Compound	Space group	Method	Extinction coefficient k of the film at 193 nm	Index of refraction of the film at 193 nm
Mg$_4$Pd$_3$Cu	R$\bar{3}$m	r²SCAN, with independent particles	1.25	0.92